{"compound": "first transition state in the aqueous cleavage of the Si-P bond of Si(OH)3-PH2 (a cluster model of phosphorus-doped silicon) by water", "system": "3 further explicit waters, in pure water, associative path; at this point: Si-O forms", "method": "ωB97M-V/SMD//B3LYP-D4", "Si-P Wiberg bond order (bond to the leaving group)": 0.90, "intrinsic atomic orbital charge on the central Si [e]": 1.62, "intrinsic atomic orbital charge on the leaving P [e]": -0.19, "Si-O Wiberg bond order (forming bond)": 0.19}